DFT results

- orthorhombic CaNiIn₄ (Cmcm): r2SCAN+rVV10 formation energy per atom -0.38 eV/atom